Simulation summary

Calculations on tetrakis(ethylmethylamido)hafnium adsorbed on a full inhibitor layer of acetic acid (bound by AcOH + OH* → C2H3O2* + H2O; 3.4 per nm²) on a-SiO₂ slab with 4.1 surface OH per nm² (1.45 nm² cell) with HSE06-D3(BJ)//r²SCAN+rVV10 (remark: not checked against measurements; one patch of a glass that a learned potential made; the slab has a lower form) yield an adsorption energy for molecular (undissociated) adsorption, negative if favourable of -0.97 eV. Calculations on MoCl5 adsorbed on a full inhibitor layer of acetic acid (bound by AcOH → C2H3O* + O* + ½ H2; 3.9 per nm²) on clean (110) facet of Mo (1.54 nm² cell) with optB88-vdW//r²SCAN+rVV10 (remark: not checked against measurements) yield an adsorption energy for molecular (undissociated) adsorption, negative if favourable of -2.01 eV. Calculations on (cyclopentadienyl)tris(dimethylamido)hafnium adsorbed on a full inhibitor layer of benzaldehyde (bound by benzaldehyde → C7H5O* + ½ H2; 2.0 per nm²), less one molecule per cell, on bare W(110) (1.48 nm² cell) with rev-vdW-DF2//r²SCAN+rVV10 (remark: not checked against measurements) yield an adsorption energy for molecular (undissociated) adsorption, negative if favourable of -2.02 eV. With rev-vdW-DF2//r²SCAN+rVV10, we obtain for bis(2,4-dimethylpentadienyl)ruthenium adsorbed on a full inhibitor layer of (dimethylamino)trimethylsilane (bound by SiMe3(NMe2) → SiC5H14N* + ½ H2; 1.9 per nm²) on clean (0001) facet of Ru (1.57 nm² cell) (remark: not checked against measurements) an adsorption energy for molecular (undissociated) adsorption, negative if favourable of -0.15 eV. Calculations on phenylphosphonic acid adsorbed on a-HfO₂ slab with 6.7 surface OH per nm² (1.19 nm² cell) with optB88-vdW//r²SCAN+rVV10 (remark: not checked against measurements; one patch of a glass that a learned potential made) yield an adsorption energy for molecular (undissociated) adsorption, negative if favourable of -2.07 eV. Calculations on trimethoxy(phenyl)silane adsorbed on amorphous Si₃N₄ surface with 4.3 NH₂ nm⁻² and 4.3 NH nm⁻² (1.16 nm² cell) with rev-vdW-DF2//r²SCAN+rVV10 (remark: not checked against measurements; one patch of a glass that a learned potential made; the reference surface relaxed to a lower form; the slab has a lower form) yield an adsorption energy for molecular (undissociated) adsorption, negative if favourable of -0.90 eV. With rev-vdW-DF2//r²SCAN+rVV10, we obtain for Mo(CO)6 adsorbed on a full inhibitor layer of trichloro(propyl)silane (bound by Si(nPr)Cl3 + H* → SiC3H7Cl2* + HCl; 2.7 per nm²) on a-Al₂O₃ slab with 7.2 surface OH per nm² (1.11 nm² cell) (remark: not checked against measurements; one patch of a glass that a learned potential made; the slab has a lower form) an adsorption energy for molecular (undissociated) adsorption, negative if favourable of -0.61 eV. Calculations on H2O adsorbed on a full inhibitor layer of acetylacetone (enol) (bound by Hacac → C5H7O2* + ½ H2; 2.7 per nm²) on clean (111) facet of Cu (1.48 nm² cell) with rev-vdW-DF2//r²SCAN+rVV10 (remark: r2SCAN+rVV10 missed its lab check on layers' densities and losses; includes a rearrangement of the surface) yield an adsorption energy for molecular (undissociated) adsorption, negative if favourable of -0.67 eV.